According to optB86b-vdW on r2SCAN geometries, Mn on the N site in cubic hafnium nitride (HfN) (Fm-3m, #225) (remark: not checked against measurements) has a solution energy of Mn relative to bulk Mn and N<sub>2</sub> of 7.35 eV.

At the r2SCAN+rVV10 level, a Cl atom (bonded to Nb) of intact adsorbed NbCl5 on bare RuAl(110) (coverage 1.00 per nm²) (remark: at best metastable, as a reacted form is lower) shows a Cl–Nb bond length of 2.38 Å and a vertical position with respect to the top non-H surface atom prior to adsorption of 4.7 Å.

According to rev-vdW-DF2//r2SCAN+rVV10, imidazole adsorbed on amorphous SiO2 with 4.1 OH per nm² (molecular adsorption, coverage 0.69 nm⁻²) (remark: the same calculation in r2SCAN+rVV10 missed its lab check; one small patch, and a learned potential made the glass; the surface is metastable, as it has a lower form) has an E<sub>ad</sub> (negative values indicate attraction to the surface) of -1.28 eV.

According to HSE06 on r2SCAN geometries, an O atom (bonded to 1 Ga and 2 Zn; to 1 In, 1 Ga and 2 Zn without the defect; 2.90 Å from the defect) at an O vacancy (charge +2; the missing O was bonded to 1 Ga and 2 Zn; nearest metals Zn at 2.2 Å, Ga at 2.5 Å, Zn at 2.8 Å, Ga at 3.1 Å and Ga at 3.5 Å) in InGaZnO<sub>4</sub> in the amorphous phase (remark: such values missed their lab check; a learned potential made the glass) has a ¹⁷O NMR quadrupolar coupling parameter C_Q of 4.32 MHz.

According to DFT (r2SCAN), F_C at the C core of the basal-plane 90° Shockley partial dislocation in hexagonal silicon carbide (SiC) (P6<sub>3</sub>mc, #186) (4H polytype, Burgers vector 1/3⟨1-100⟩, line along ⟨11-20⟩, glide plane (0001), core structure: glide set, with the double-period reconstruction, one defect per 12.3 Å of line) (remark: this method missed its lab check in Si) has a defect–dislocation binding energy at E<sub>F</sub> = E<sub>V</sub> + 0.48 eV, positive for attraction of 3.23 eV and a defect–dislocation binding energy at E<sub>F</sub> = E<sub>V</sub> + 2.4 eV, positive for attraction of 4.34 eV.

At the harmonic transition-state theory on rev-vdW-DF2 level, the reaction CH3* → CH2* + H* on Si-terminated MnP-type RhSi(011) (axes b < a < c) (remark: this method missed its lab check on barriers) shows a lg(k<sub>fwd</sub>/s⁻¹) at 200 °C of -0.1, a lg(k<sub>fwd</sub>/s⁻¹) at 300 °C of 2.0, a lg(k<sub>fwd</sub>/s⁻¹) at 400 °C of 3.5 and a log10 of the reverse rate constant in s⁻¹ at 300 °C, per site at unit coverages of 9.3.

At the r2SCAN+rVV10 level, an antiparallel bilayer of CdI2-type PbCl2 on InSe in AbbA AcB stacking (registry given bottom first, anions in caps, strained to a shared lattice constant a) (remark: not checked against measurements) shows a ΔE<sub>stack</sub> w.r.t. AbbA BaC of 77.08 meV per unit cell, an interlayer distance between facing atomic planes of 3.766 Å and an electrostatic potential offset between vacuum plateaus (top minus bottom) of 18.2 mV.

At the B3LYP-D4/C-PCM level, the first intermediate in the aqueous cleavage of the Si-O bond of Si(OH)3-OH by acetic acid (3 further explicit waters, etchant at 1 mol/L, associative path; at this point: adduct) shows a silicon–oxygen separation along the bond to the leaving group of 1.662 Å.

According to PBE0-D3(BJ)//ωB97X-D3(BJ), the CrCl⁻ + O dissociation channel of electron attachment to an isolated CrOCl molecule (remark: not checked against measurements; a ground state's spin is unsure) has a thermochemical reaction threshold ΔE(0 K) of 3.49 eV.

At the hybrid DFT (HSE06) level, a vacancy on the Hf sublattice in monoclinic hafnium oxide (charge-state-specific ground-state geometry) (remark: a doubtful state; an unsure charge correction; not checked against measurements) shows a relaxation volume (charge state -4, electron reservoir at the VBM) of 9.7 Å^3 and a relaxation volume of the defect with charge -4, electron chemical potential at the CBM of 9.4 Å^3.

According to optB88-vdW//rev-vdW-DF2, CH<sub>2</sub>OH on the (111) surface of copper (remark: the same calculation in rev-vdW-DF2 missed its lab check) has an energy of formation from CH<sub>4</sub>(g), H<sub>2</sub>O(g) and H<sub>2</sub>(g) of 1.84 eV.

At the r2SCAN-D4//ωB97X-D3(BJ) level, the dissociation of an isolated SeOF<sub>4</sub> molecule into SeF<sub>4</sub> and O⁻ upon capture of a free electron (remark: not checked against measurements) shows a thermochemical reaction threshold ΔE(0 K) of 0.50 eV.